DFT results

atomic H adsorbed on Ir(211) precovered with 7.3 CO per nm², 1.09 nm² cell; rev-vdW-DF2 (remark: the layer rearranges into a lower form than its reference); q_ads (Bader): -0.11 e; adsorbate-induced work function change: 0.00 eV; highest harmonic vibrational frequency of the adsorbate: 1462 cm-1
SiMe3Cl adsorbed on bare Cu(110), coverage 0.93 per nm², intact; r²SCAN+rVV10; adsorbate net charge from Bader analysis: -0.01 e; work function shift upon adsorption: -1.03 eV
SiH3 adsorbed on Rh(111) precovered with 1.3 hfac per nm², 1.57 nm² cell, hfac: hexafluoroacetylacetonate; rev-vdW-DF2; q_ads (Bader): 0.83 e; adsorbate-induced work function change: -0.15 eV; highest harmonic vibrational frequency of the adsorbate: 2155 cm-1
iodine atom on ruthenium (0001) at a Me-amd precoverage of 3.1 per nm², 1.59 nm² cell, Me-amd: N,N'-dimethylacetamidinate; rev-vdW-DF2; q_ads (Bader): -0.20 e; adsorbate-induced work function change: 0.02 eV; highest harmonic vibrational frequency of the adsorbate: 127 cm-1
CH3OH* on CO-precovered Mo(110), 12.5 CO nm⁻², A = 1.12 nm²; rev-vdW-DF2; q_ads (Bader): 0.11 e; adsorbate-induced work function change: -0.28 eV; highest harmonic vibrational frequency of the adsorbate: 3589 cm-1
Al(C2H5)3 adsorbed on the Al-terminated Al3Ta(110) surface pre-covered by 15.1 F nm⁻², A = 1.4 nm²; rev-vdW-DF2 (remark: the surface itself rearranges; the layer has a lower arrangement that the search missed; the search may have missed a lower arrangement of the layer; may include a further rebuilding of the surface); q_ads (Bader): 0.29 e; adsorbate-induced work function change: -0.06 eV; highest harmonic vibrational frequency of the adsorbate: 2988 cm-1
atomic N on Si-terminated TaSi2(10-12) with 7.9 Si per nm² preadsorbed, A = 1.53 nm²; rev-vdW-DF2 (remark: the surface itself rearranges); q_ads (Bader): -2.03 e; adsorbate-induced work function change: -0.05 eV; highest harmonic vibrational frequency of the adsorbate: 730 cm-1
Ta(NtBu)(NEt2)3 adsorbed on bare Al(111), coverage 0.69 per nm², intact; r²SCAN+rVV10 (remark: partly dissociated, with a bond stretched by over 18%; some Bader basins are ill defined); adsorbate net charge from Bader analysis: -0.82 e
SiH3* on CO-precovered Ni-terminated δ-Ni2Si(100) (cell axes ordered b < a < c, 5.7 CO per nm²), A = 1.05 nm²; rev-vdW-DF2 (remark: the layer rearranges into a higher form than its reference, and a lower one may exist); q_ads (Bader): 0.16 e; adsorbate-induced work function change: -0.12 eV; highest harmonic vibrational frequency of the adsorbate: 2150 cm-1
Si3H8(ads) on Si-terminated t-WSi2(112) (O precoverage = 12.9 nm⁻²), A = 1.24 nm²; rev-vdW-DF2 (remark: the surface itself rearranges; it may split as it lands; may include a further rebuilding of the surface); q_ads (Bader): 0.11 e; adsorbate-induced work function change: -0.79 eV; highest harmonic vibrational frequency of the adsorbate: 2193 cm-1
Ru(dmbd)(CO)3 adsorbed on Al-terminated RuAl(100) precovered with 14.9 Al per nm², 1.61 nm² cell, dmbd: 2,3-dimethylbutadiene; rev-vdW-DF2 (remark: the surface itself rearranges; an adsorbed state may be short-lived; the layer is metastable); q_ads (Bader): -7.21 e; adsorbate-induced work function change: -0.23 eV
Co(PF3) adsorbate on the Co/Si-terminated CoSi2(110) facet; rev-vdW-DF2; q_ads (Bader): -0.19 e; work-function difference between the surface with and without the adsorbate, one adsorbate per 1.21 nm²: 0.05 eV; highest harmonic vibrational frequency of the adsorbate: 823 cm-1
InMe3 adsorbed on bare Ge(111), with adatoms and rest atoms (2×2), molecular adsorption, coverage 0.60 nm⁻²; r²SCAN+rVV10 (remark: at best metastable, as a reacted form is lower in r2SCAN+rVV10); adsorbate net charge from Bader analysis: -0.14 e; change in vacuum level on adsorption: 0.23 eV
Pt(111) with adsorbed cyclo-CCHCH2CH2CHCHCH2CH; rev-vdW-DF2; q_ads (Bader): 0.14 e; work-function difference between the surface with and without the adsorbate, one adsorbate per 1.29 nm²: -1.33 eV; highest harmonic vibrational frequency of the adsorbate: 3014 cm-1
PH3 on clean ZrN(100), molecular adsorption, coverage 0.73 nm⁻²; r²SCAN+rVV10 (remark: the program warned about an electronic state); adsorbate net charge from Bader analysis: -0.08 e; work function shift upon adsorption: -0.15 eV
CH2C(CH)O adsorbed on Al/Cu-terminated η2-CuAl(001) (axes b < c < a); rev-vdW-DF2; q_ads (Bader): -2.02 e; work-function difference between the surface with and without the adsorbate, one adsorbate per 1.23 nm²: 0.13 eV; highest harmonic vibrational frequency of the adsorbate: 3067 cm-1
MoBr adsorbed on the Si-terminated Mo3Si(110) surface pre-covered by 8.9 O nm⁻², A = 1.35 nm²; rev-vdW-DF2 (remark: the surface itself rearranges; the layer rearranges into a lower form than its reference); q_ads (Bader): 0.11 e; adsorbate-induced work function change: 0.01 eV; highest harmonic vibrational frequency of the adsorbate: 299 cm-1
N2H4 adsorption complex on clean Pd(111), molecular adsorption, coverage 0.95 nm⁻²; r²SCAN+rVV10; adsorbate net charge from Bader analysis: 0.26 e; work function shift upon adsorption: -0.64 eV
atomic Al adsorbed on Al/Rh-terminated RhAl(110) precovered with 5.9 Cl per nm², A = 1.01 nm²; rev-vdW-DF2 (remark: an adsorbed state may be short-lived); q_ads (Bader): 1.09 e; adsorbate-induced work function change: -0.39 eV; highest harmonic vibrational frequency of the adsorbate: 275 cm-1
SiH3Cl adsorbed on bare monoclinic HfO2(-111), coverage 0.76 per nm², intact; r²SCAN+rVV10 (remark: partly dissociated, with a bond stretched by over 18%; at best metastable, as a reacted form is lower in r2SCAN+rVV10); adsorbate net charge from Bader analysis: 0.27 e; change in vacuum level on adsorption: 0.51 eV
HBr adsorbed on bare 4H-SiC(11-20), coverage 0.93 per nm², intact; r²SCAN+rVV10 (remark: at best metastable, as a reacted form is lower in r2SCAN+rVV10); adsorbate net charge from Bader analysis: 0.03 e; change in vacuum level on adsorption: -0.65 eV
atomic I adsorbed on Ru/Si-terminated CsCl-type RuSi(110) precovered with 12.3 F per nm², 0.97 nm² cell; rev-vdW-DF2 (remark: the surface itself rearranges; the layer rearranges into a lower form than its reference; the layer has a lower arrangement that the search missed; may include a further rebuilding of the surface); q_ads (Bader): -0.05 e; adsorbate-induced work function change: -0.31 eV; highest harmonic vibrational frequency of the adsorbate: 121 cm-1
O3 adsorption complex on clean Ag(111), molecular adsorption, coverage 0.87 nm⁻²; r²SCAN+rVV10; adsorbate net charge from Bader analysis: -0.98 e; work function shift upon adsorption: 0.54 eV
ZrCp(NMe2)3 adsorbed on bare TiN(111), ending in Ti, molecular adsorption, coverage 0.68 nm⁻²; r²SCAN+rVV10 (remark: the slab's magnetism is unchecked; the slab's magnetism is probably much exaggerated; at best metastable, as a reacted form is lower in r2SCAN+rVV10); adsorbate net charge from Bader analysis: -1.43 e; work function shift upon adsorption: -1.34 eV; magnitude of the net Hirshfeld spin moment on the adsorbate: 0.77 Bohr magnetons
Cu(dmap)2 adsorbed on Al-terminated θ-CuAl2(001) precovered with 2.7 CH3CH(CH2)CH3 per nm², 1.83 nm² cell, dmap: 1-dimethylamino-2-propoxide; rev-vdW-DF2 (remark: the surface itself rearranges; the layer rearranges into a higher form than its reference, and a lower one may exist; the search may have missed a lower arrangement of the layer); q_ads (Bader): -1.97 e; adsorbate-induced work function change: -0.90 eV; highest harmonic vibrational frequency of the adsorbate: 3080 cm-1
C2H4 on clean Cu2O(111), molecular adsorption, coverage 0.81 nm⁻²; r²SCAN+rVV10; adsorbate net charge from Bader analysis: -0.01 e; change in vacuum level on adsorption: -0.36 eV
SiH3SiH2SiH2 on the Si-terminated RhSi(011) surface (MnP type, axes b < a < c) with a precoverage of 12.6 Si per nm², A = 1.58 nm²; rev-vdW-DF2 (remark: the search may have missed a lower arrangement of the layer); q_ads (Bader): 0.05 e; adsorbate-induced work function change: -0.09 eV; highest harmonic vibrational frequency of the adsorbate: 2148 cm-1
Ti(N(CH3)2)2Cl2 adsorbed on Si-terminated C54-TiSi2(111) precovered with 8.8 Cl per nm², A = 1.36 nm²; rev-vdW-DF2 (remark: the surface itself rearranges; the layer rearranges into a lower form than its reference; the search may have missed a lower arrangement of the layer; may include a further rebuilding of the surface); q_ads (Bader): 0.02 e; adsorbate-induced work function change: -0.63 eV; highest harmonic vibrational frequency of the adsorbate: 3029 cm-1
Si(OEt)4 adsorbed on GaN(0001), with OH on three in four of the top Ga atoms and H2O on the rest, molecular adsorption, coverage 0.95 nm⁻²; r²SCAN+rVV10 (remark: the slab has an unscreened polarization field; the surface is metastable, as it has a lower form); adsorbate net charge from Bader analysis: 0.05 e; change in vacuum level on adsorption: -0.42 eV
atomic O on Si-terminated NbSi2(10-12) with 13.7 Si per nm² preadsorbed, A = 1.53 nm²; rev-vdW-DF2 (remark: the layer has a lower arrangement that the search missed); q_ads (Bader): -1.61 e; adsorbate-induced work function change: 0.04 eV; highest harmonic vibrational frequency of the adsorbate: 567 cm-1
CH4 adsorbed on an α-cristobalite SiO2(101) slab carrying 4.9 NH2 per nm², molecular adsorption, coverage 0.61 nm⁻²; r²SCAN+rVV10 (remark: the surface is metastable, as it has a lower form); adsorbate net charge from Bader analysis: 0.00 e; change in vacuum level on adsorption: 0.04 eV
SiHI2 adsorbed on the Si-terminated NiSi2(111) surface pre-covered by 6.1 I nm⁻², A = 1.15 nm²; rev-vdW-DF2; q_ads (Bader): -0.04 e; adsorbate-induced work function change: -0.15 eV; highest harmonic vibrational frequency of the adsorbate: 2195 cm-1